Computed values

1. AuPd4Sn (space group C2, No. 5): r²SCAN mean distance from Pd to its 12 nearest neighbours 2.836 Å